Computed values

## (112̄0) CNbV surface (P3m1, No. 156), d_slab = 7.6 Å
PBE results
DOS near E_F (about ±0.2 eV): 0.794 states/eV per atom